gaseous Nb(OMe)2⁺, triplet, cation of: dimethoxoniobium by B2GP-PLYP-D3(BJ)//ωB97X-D3(BJ) (remark: the singlet is spin-contaminated, so the true gap is probably about twice this) -> E(singlet) − E(triplet) 0.24 eV
gaseous Zr(OEt)⁻, triplet, anion of: ethoxozirconium by ωB97M-V//ωB97X-D3(BJ) (remark: the singlet is spin-contaminated, so the true gap is probably about twice this) -> E(singlet) − E(triplet) 0.31 eV
gaseous MoCl5(NHMe2)⁻, triplet, anion of: pentachloro(dimethylamine)molybdenum by ωB97M-V//ωB97X-D3(BJ) (remark: the singlet is spin-contaminated, so the true gap is probably about twice this) -> E(singlet) − E(triplet) 0.35 eV
gaseous TiCpBr, name: bromo(cyclopentadienyl)titanium by ωB97M-V//ωB97X-D3(BJ) (remark: the singlet is spin-contaminated, so the true gap is probably about twice this) -> E(singlet) − E(triplet) 0.32 eV
gaseous C2F3⁺, triplet, cation of: trifluorovinyl radical by r²SCAN-D4//ωB97X-D3(BJ) (remark: a ground state's spin is unsure) -> E(singlet) − E(triplet) 0.42 eV
gaseous IrClBr2, name: dibromochloroiridium by B2GP-PLYP-D3(BJ)//ωB97X-D3(BJ) -> E(singlet) − E(triplet) 0.18 eV, electronic energy of the quintet relative to the triplet 0.44 eV
gaseous Ni(MeCp)⁺, triplet, cation of: (methylcyclopentadienyl)nickel by r²SCAN-D4//ωB97X-D3(BJ) (remark: the singlet is spin-contaminated, so the true gap is probably about twice this; a ground state's spin is unsure) -> E(singlet) − E(triplet) 0.32 eV
gaseous ReI4⁺, triplet, cation of: rhenium tetraiodide by r²SCAN-D4//ωB97X-D3(BJ) (remark: the singlet is spin-contaminated, so the true gap is probably about twice this) -> E(singlet) − E(triplet) 0.27 eV
gaseous P(SiH3), name: (silyl)phosphorus by ωB97M-V//ωB97X-D3(BJ) (remark: the singlet is spin-contaminated, so the true gap is probably about twice this) -> E(singlet) − E(triplet) 0.40 eV
gaseous TiH2Cl⁻, triplet, anion of: chlorodihydridotitanium by ωB97M-V//ωB97X-D3(BJ) (remark: the singlet is spin-contaminated, so the true gap is probably about twice this) -> E(singlet) − E(triplet) 0.32 eV
gaseous MoCpBr2⁻, triplet, anion of: dibromo(cyclopentadienyl)molybdenum by PBE0-D3(BJ)//ωB97X-D3(BJ) (remark: the singlet is spin-contaminated, so the true gap may differ much) -> E(singlet) − E(triplet) 0.32 eV
gaseous PdO(OH)⁻, triplet, anion of: hydroxooxopalladium by PBE0-D3(BJ)//ωB97X-D3(BJ) (remark: the singlet is spin-contaminated, so the true gap is probably about twice this) -> E(singlet) − E(triplet) 0.33 eV
gaseous WO(NH2)⁺, triplet, cation of: amidooxotungsten by B2GP-PLYP-D3(BJ)//ωB97X-D3(BJ) (remark: the singlet is spin-contaminated, so the true gap may differ much; a ground state's spin is unsure) -> E(singlet) − E(triplet) 0.15 eV
gaseous Mn(MeCp)(CO)2, name: dicarbonyl(methylcyclopentadienyl)manganese by B2GP-PLYP-D3(BJ)//ωB97X-D3(BJ) (remark: a ground state's spin is unsure; spin-contaminated) -> E(singlet) − E(triplet) -0.26 eV
gaseous VMe3, name: trimethylvanadium by r²SCAN-D4//ωB97X-D3(BJ) (remark: the singlet is spin-contaminated, so the true gap is probably about twice this) -> E(singlet) − E(triplet) 0.34 eV
gaseous PtOBr2, name: dibromooxoplatinum by r²SCAN-D4//ωB97X-D3(BJ) (remark: the singlet is spin-contaminated, so the true gap may differ much; a ground state's spin is unsure) -> E(singlet) − E(triplet) 0.09 eV